[GGA-PBEsol] hexagonal NbPdGa in P-6m2: lowest optical phonon at the zone centre (negative if imaginary) = 86.50 cm⁻¹, resistivity from phonons at 300 K (in the basal plane) = 80.23 μΩ cm, resistivity from phonons at 300 K (along c) = 40.93 μΩ cm, electron-phonon coupling constant λ = 0.498, electrons' mean free path at 300 K = 2.912 nm
[r²SCAN] Ca3GeO5 in P-43m, on the lattice of Sr3GeO5: mean distance to the nearest neighbour = 2.122 Å, mean distance from the Ca site to its 6 nearest neighbours = 2.561 Å